Calculated properties

Formula	Space group	Functional	Conduction-band effective mass [m0]
barium hexafluorosilicate (BaSiF$_{6}$)	Fm$\bar{3}$m	LDA	0.61